Formula, System, Functional, Remark, Desorption energy of the gaseous product [eV]
"hydroxylated (101) surface of α-cristobalite SiO2, 4.9 OH nm⁻², all single silanols", "reaction O-H* + Mn(EtCp)2 → O-Mn(EtCp)* + EtCpH (first ligand exchange), cell cross-section 1.63 nm² parallel to the surface", r²SCAN+rVV10, not checked against measurements, 1.12
Cl-terminated Si(001)-(2×1), "reaction PH3(g) + Cl* → PH2* + HCl(g) (exchange with a surface group; the two bonds swap partners) at a surface Si atom, cell cross-section 2.36 nm² parallel to the surface", ωB97M-V//r²SCAN+rVV10, not checked against measurements; includes a rearrangement after desorption, -0.26